* Ni2CrWO8 (Amm2): r2SCAN magnetic moment 0.00 μB per atom
* DyYbMg4Cd2 (P-4m2): r2SCAN formation energy -0.22 eV per atom
* Ni5SiTe2 (I4/mmm): r2SCAN phonon-limited resistivity at 300 K 37.0 μΩ cm
* o-Ni4B3: r2SCAN shear modulus 119 GPa, Young's modulus 313 GPa
* ThTi3O8 (P2/c): HSE06 electronic permittivity 5.23, lowest optical vibration at Γ 94 cm⁻¹, highest vibration at Γ, with the longitudinal shift 855 cm⁻¹
* Tl5TiF9 (Pmc2_1): DD-r2SCANH with spin-orbit coupling calculated band gap 5.18 eV
* BaWON2 (Pna2_1): r2SCANh formation energy -1.54 eV per atom
* BiSbAs2 (Pmc2_1): r2SCAN+rVV10 bulk modulus 32 GPa
* Cu3ZnS3Cl (R3m): r2SCAN least plasma energy over polarisations 2.88 eV, ratio of the second-greatest to the greatest of the three principal plasma energies 0.76, share of sunlight that a flat surface absorbs 55 %, transmittance of daylight through a film 200 nm thick 7 %, plasmonic quality −ε1/ε2 at 555 nm 0.00, reflectance at 555 nm 17 %
* Rb3KLi2Fe2F12 (Pn-3m): r2SCAN, at 300 K with vibrations volume at 300 K with vibrations by r2SCAN 14.04 Å³ per atom
* PdVB5P6O26 (P2): r2SCAN volume 11.5 Å³ per atom
* YCo2Si2 (I4/mmm): PBEsol volume 14.2 Å³ per atom
* Zr7TiNb8O24N8 (P1): HSE06 electronic permittivity 6.56, lowest optical vibration at Γ 82 cm⁻¹, highest vibration at Γ, with the longitudinal shift 856 cm⁻¹
* Ag2CdSnTe4 (I-4): r2SCAN magnetic moment 0.00 μB per atom
* SiTeO4 (P2_1/m): r2SCAN+D4 formation energy -2.02 eV per atom
* NbO(PO4) (Pna21): r2SCAN bulk modulus 81 GPa
* TaMo2S6 (P6_3/mcm): r2SCAN density 5.43 g/cm³, energy above competing phases 13 meV/atom, cohesive energy 5.14 eV/atom, states at Fermi level 0.37 per eV per atom
* ZnC3H9P2O6N·H2O (P-1): HSE06+D3 calculated band gap 6.93 eV
* TiNbB2 (001) surface (Amm2): r2SCAN surface energy 2.73 J/m²
* SrTaS3 (Pnma): PBEsol bulk modulus 68 GPa
* Sr2Hg4Nb3O10 (Cmmm): r2SCAN+rVV10 density 7.63 g/cm³, energy above competing phases 56 meV/atom, cohesive energy 5.34 eV/atom, states at Fermi level 0.08 per eV per atom
* CuZnAlWN4 (I-4), temperature: 300: Boltzmann equation in r2SCAN mean lattice thermal conductivity in r2SCAN at 300 K 11.3 W/(m K), lattice thermal conductivity in its worst direction at 300 K by the Boltzmann equation in r2SCAN 10.69 W/(m K), ratio of the best direction's lattice thermal conductivity to the worst's at 300 K by the Boltzmann equation in r2SCAN 1.16, mean width of the phonons, as a share of their frequency, at 300 K by the Boltzmann equation in r2SCAN 1.92 %, share of the lattice thermal conductivity that is tunnelling between modes at 300 K by the Boltzmann equation in r2SCAN 1.26 %
* Mg2TiO3 (P-1): HSE06 calculated band gap 1.68 eV
* Ti7MnFe16Si8 (I4mm): r2SCAN (remark: the magnetic order is undecided) magnetic moment 0.09 μB per atom